MS-PBEl gives the monoclinic CuAuPd₃ (001) surface in C2/c (6.7 Å film) a work function Φ of 5.07 eV.

r2SCAN meta-GGA gives the tetragonal IrRu₃Hf₄ (100) surface in I4/mmm (6.8 Å film) a work function Φ of 4.43 eV.

HSE06 hybrid DFT predicts that the monoclinic Ga₂Rh₄La₃ (010) surface in C2/m (8.4 Å film) has a work function Φ of 3.14 eV.

HSEsol gives the tetragonal Sn₂GaSb (110) surface in I4̄2d (11.2 Å film) a work function Φ of 4.27 eV.

r2SCAN meta-GGA predicts that the tetragonal RuLaGe (100) surface in P4/nmm (17.2 Å film) has a work function Φ of 3.19 eV.

SG4 gives the orthorhombic GaRhY (010) surface in Pnma (4.3 Å film) a work function Φ of 3.45 eV.

HSE06 hybrid DFT predicts that a (100)-oriented slab of Ni₅Pt₂Fe₂ (about 12 Å thick (on the ordered crystal's own axes)) has a work function Φ of 4.37 eV.

vdW-DF2 predicts that the (10-10) surface of IrPd2Te6 in P-31m (18.5 Å film) has a work function Φ of 5.03 eV.